DFT results

| Compound | Space group | Case | Theory | Remark | Result |
|---|---|---|---|---|---|
| InCoSb | F-43m | point defect Ni<sub>Co</sub>, 1-in-8 replacement | GGA-PBEsol | - | average DOS within approximately ±0.4 eV of the Fermi level 0.615 states/eV per atom |
| PtAg3 | Pm-3m | - | MS1 | - | average DOS within approximately ±0.4 eV of the Fermi level 0.379 states/eV per atom |
| Y<sub>2</sub>CoNiB<sub>2</sub>N<sub>2</sub> | P-4m2 | point defect Cd<sub>Co</sub>, 1-in-4 replacement | OFR2 | - | average DOS within approximately ±0.4 eV of the Fermi level 0.365 states/eV per atom |
| NbV4B6 | Cmmm | Ta substituting for V (site 2 of 2), 1 in 16 | HSE | - | average DOS within approximately ±0.4 eV of the Fermi level 0.267 states/eV per atom |
| MgTi<sub>2</sub>O<sub>4</sub> spinel | Fd-3m | point defect Mn<sub>Ti</sub>, 6.25% Mn substitution | r²SCAN | doubtful: the cells may differ in a second way, such as a distortion that only some of them made, so their differences needn't come from the stated change | average DOS within approximately ±0.4 eV of the Fermi level 0.253 states/eV per atom; spin polarization near E<sub>F</sub> 22.63 % |
| BaCu2O3 | Cmmm | neutral Cu interstitial, 36-atom cell | r²SCAN | - | average DOS within approximately ±0.4 eV of the Fermi level 0.303 states/eV per atom |
| TaZn<sub>7</sub> | Fm-3m | point defect Hg<sub>Zn</sub> (next to 12 Zn), 1-in-28 replacement | GGA-PBEsol | - | average DOS within approximately ±0.4 eV of the Fermi level 0.345 states/eV per atom |
| Ba<sub>3</sub>UFeSe<sub>6</sub> | R-3c | point defect In<sub>Fe</sub>, 1-in-4 replacement | LDA | not the ground state | average DOS within approximately ±0.4 eV of the Fermi level 0.956 states/eV per atom; spin polarization near E<sub>F</sub> 49.52 %; net spin magnetic moment per cell 16.56 μ_B; maximum local spin moment 2.819 μ_B |